Computed values

Ag4SnSb (space group P4/mmm) was studied in r²SCAN, where its lowest q = 0 optical phonon frequency ν_opt (minus sign if imaginary) equals 41.39 cm^-1. Within PET-OMat-S (machine-learned potential), Sn3Ge3Pb4 (space group R3m) is found to have a Voigt–Reuss–Hill shear modulus of 10.60 GPa, a Hill Young's modulus EH of 28.78 GPa, a C11 of 47.90 GPa, a C12 of 23.24 GPa, a C13 of 27.52 GPa and a C33 of 51.95 GPa. Within PET-OMat-S (machine-learned potential), CaCu2Zn2B (space group P4/mmm) (remark: without LO-TO splitting) is found to have a highest-frequency Γ mode without LO–TO splitting of 545 cm^-1. Within HSE, intermetallic TaNi2In (space group Fm-3m) is found to have a C44 of 104.3 GPa, an isotropic Poisson ratio (VRH) of 0.335, an isotropic aggregate VP of 4.902 km/s, a S-wave velocity of the polycrystalline material of 2.444 km/s and a Debye temperature from elastic wave velocities of 336.1 K. Within HSE12, InGa4N3As2 (space group R3m) is found to have a volume per atom of 16 A^3/atom. Within r²SCAN, W2MoGeC4 (space group P3m1) (-1% (11-20) biaxial strain) (remark: without LO-TO splitting) is found to have a highest-frequency Γ mode without LO–TO splitting of 736 cm^-1. AgBiSF2 (space group Cmcm) was studied in HSE, where its calculated electronic band gap equals 3.3 eV. Rb2HfF6 (rubidium hafnium fluoride) (space group Fm-3m) was studied in HSE, where its heat of formation equals -3.6 eV atom⁻¹.